Calculated properties

At the HSE12s level, Hf3ScO2S2 in P3m1, No. 156 (at the lattice parameters of ScHf3C2S2) shows a computed band-gap energy of 0.00 eV. In experiments on Cs2AgBiBr6 (elpasolite (double perovskite), Fm-3m) at ambient pressure, the band gap is 2.19 eV (powder, indirect). According to TM, Cs2AgBiBr6 in Fm-3m (at 2 GPa) has a computed band-gap energy of 1.31 eV. According to LC-ωPBE, spinel zinc gallate in Fd-3m, No. 227 has a computed band-gap energy of 9.88 eV. According to BEEF-vdW, ordered In0.5GaAl0.5NAs in Pm, No. 6 has an electronic density of states near the Fermi level (within about 0.2 eV) of 0.144 states/eV per atom.